First-principles data

non-crystalline InGaZnO4, O atom (bonded to 3 Ga; 3.00 Å from the defect) at an O vacancy holding two H (charge 0; as two H on metals; the missing O was bonded to 1 In and 2 Ga; nearest metals Ga at 2.0 Å, Ga at 2.0 Å, In at 2.4 Å, Zn at 2.9 Å and Zn at 3.0 Å)
functional: r2SCAN
remark: not checked against measurements; a learned potential made the glass; with the core hole its sign may differ
initial-state contribution to the O 1s binding energy shift from the average over O atoms in the defect-free film: 0.16 eV
defect-induced initial-state shift in the O 1s binding energy of the same atom: 0.08 eV